Calculated properties

* YTiGe (I4/mmm): r2SCAN highest mode slope 3.6 cm-1/GPa, highest mode Gruneisen parameter 1.30, least Gruneisen parameter of modes from 50 cm-1 0.86, bulk modulus 90 GPa
* half-Heusler DyNiSb: r2SCAN highest mode slope 3.6 cm-1/GPa, highest mode Gruneisen parameter 2.10, least Gruneisen parameter of modes from 50 cm-1 1.7, bulk modulus 101 GPa
* TiRu3O8 (Immm): r2SCAN highest mode slope 4.8 cm-1/GPa, highest mode Gruneisen parameter 1.68, least Gruneisen parameter of modes from 50 cm-1 -6.2, bulk modulus 255 GPa
* BaZrN<sub>2</sub> (P4/nmm): r2SCAN highest mode slope 5.2 cm-1/GPa, highest mode Gruneisen parameter 0.78, least Gruneisen parameter of modes from 50 cm-1 -0.02, bulk modulus 106 GPa
* HfW2O8 (P213): r2SCAN highest mode slope 9.0 cm-1/GPa, highest mode Gruneisen parameter 0.89, least Gruneisen parameter of modes from 50 cm-1 -8.4, bulk modulus 103 GPa; vs measured: bulk modulus 69 GPa (α, 298 K)
* Ti<sub>3</sub>Pt (Pm-3n): r2SCAN highest mode slope 2.7 cm-1/GPa, highest mode Gruneisen parameter 1.41, least Gruneisen parameter of modes from 50 cm-1 1.03, bulk modulus 165 GPa
* Sc<sub>2</sub>CoSi<sub>2</sub> (C2/m): r2SCAN highest mode slope 4.5 cm-1/GPa, highest mode Gruneisen parameter 1.35, least Gruneisen parameter of modes from 50 cm-1 0.7, bulk modulus 121 GPa
* As<sub>2</sub>Se<sub>3</sub> (R-3m): r2SCAN+rVV10 highest mode slope 2.4 cm-1/GPa, highest mode Gruneisen parameter 0.32, least Gruneisen parameter of modes from 50 cm-1 0.11, bulk modulus 34 GPa; vs measured: As2Se3 (amorphous): bulk modulus 14.038 GPa (298 K, isothermal, ultrasonic interferometry)
* BaCu<sub>2</sub>O<sub>4</sub> (I4<sub>1</sub>/a): r2SCAN highest mode slope 5.5 cm-1/GPa, highest mode Gruneisen parameter 0.89, least Gruneisen parameter of modes from 50 cm-1 0.16, bulk modulus 110 GPa
* Dy(HCO<sub>2</sub>)<sub>3</sub> (R3m): r2SCAN highest mode slope 4.6 cm-1/GPa, highest mode Gruneisen parameter 0.14, least Gruneisen parameter of modes from 50 cm-1 -1.9, bulk modulus 94 GPa
* Zn<sub>2</sub>Ge<sub>3</sub>O<sub>8</sub> (P4<sub>3</sub>32): r2SCAN highest mode slope 5.2 cm-1/GPa, highest mode Gruneisen parameter 1.10, least Gruneisen parameter of modes from 50 cm-1 -0.7, bulk modulus 163 GPa
* CrVMo2O6 (R3): r2SCAN+U highest mode slope 4.1 cm-1/GPa, highest mode Gruneisen parameter 1.32, least Gruneisen parameter of modes from 50 cm-1 0.2, bulk modulus 209 GPa
* ZnGaON (Pca2<sub>1</sub>): r2SCAN highest mode slope 5.1 cm-1/GPa, highest mode Gruneisen parameter 1.22, least Gruneisen parameter of modes from 50 cm-1 -0.8, bulk modulus 170 GPa
* FeB2 (Pnma): r2SCAN highest mode slope 3.1 cm-1/GPa, highest mode Gruneisen parameter 1.08, least Gruneisen parameter of modes from 50 cm-1 0.73, bulk modulus 325 GPa
* Hf4AlC3 (P63/mmc): r2SCAN highest mode slope 3.7 cm-1/GPa, highest mode Gruneisen parameter 1.01, least Gruneisen parameter of modes from 50 cm-1 0.8, bulk modulus 177 GPa
* monoclinic SrNb<sub>2</sub>O<sub>6</sub>: r2SCAN highest mode slope 2.6 cm-1/GPa, highest mode Gruneisen parameter 0.34, least Gruneisen parameter of modes from 50 cm-1 -2.3, bulk modulus 118 GPa